formula, space group, case, functional, result
PdSn2, Fm-3m, "wavelength: 633, thickness: 10", r²SCAN, minimum plasma frequency over polarization directions 6.67 eV; optical reflectivity at a wavelength of 633 nm 64 %; localised surface plasmon Q factor (−ε1/ε2) for 633 nm light 0.17; perceptual lightness L* 86; CIELAB a* -3; CIE 1976 colour parameter b* 3
WOsPt, "Pnma, #62", "wavelength: 633, thickness: 10", r²SCAN, minimum plasma frequency over polarization directions 2.65 eV; optical reflectivity at a wavelength of 633 nm 60 %; localised surface plasmon Q factor (−ε1/ε2) for 633 nm light 0.00; perceptual lightness L* 82; CIELAB a* 1; CIE 1976 colour parameter b* -2
Ca2YN2, "P-3m1, #164", "wavelength: 633, thickness: 10", r²SCAN, minimum plasma frequency over polarization directions 0.40 eV; spectral width of the transparent region above the lowest plasmon frequency 0.74 eV; optical reflectivity at a wavelength of 633 nm 20 %; localised surface plasmon Q factor (−ε1/ε2) for 633 nm light 0.00; perceptual lightness L* 56; CIELAB a* -5
Pa3Os2RhP3, P3m1, "wavelength: 633, thickness: 10", r²SCAN, minimum plasma frequency over polarization directions 2.09 eV; optical reflectivity at a wavelength of 633 nm 55 %; localised surface plasmon Q factor (−ε1/ε2) for 633 nm light 0.00; perceptual lightness L* 78; CIELAB a* 2; CIE 1976 colour parameter b* 2
PdAs2, "Pnnm, #58", "wavelength: 633, thickness: 10", r²SCAN, minimum plasma frequency over polarization directions 3.13 eV; optical reflectivity at a wavelength of 633 nm 55 %; localised surface plasmon Q factor (−ε1/ε2) for 633 nm light 0.00; perceptual lightness L* 79; CIELAB a* 0.00; CIE 1976 colour parameter b* -3
Sc3CoC4H, "Immm, #71", "wavelength: 633, thickness: 10", r²SCAN, minimum plasma frequency over polarization directions 1.32 eV; optical reflectivity at a wavelength of 633 nm 49 %; localised surface plasmon Q factor (−ε1/ε2) for 633 nm light 0.09; perceptual lightness L* 71; CIELAB a* 6; CIE 1976 colour parameter b* 3
Zr3Rh4Ge4, "Immm, #71", "wavelength: 633, thickness: 10", r²SCAN, minimum plasma frequency over polarization directions 2.38 eV; optical reflectivity at a wavelength of 633 nm 53 %; localised surface plasmon Q factor (−ε1/ε2) for 633 nm light 0.00; perceptual lightness L* 78; CIELAB a* -1; CIE 1976 colour parameter b* 3